DFT results

PdRu5Ge3 (Amm2)
functional: DFT-LDA
enthalpy of formation: -0.01 eV per atom

Rb2LiAuH6 (I4/mmm), under uniaxial strain of +1% in the [100] direction
functional: RS-DDH
computed E_gap: 4.45 eV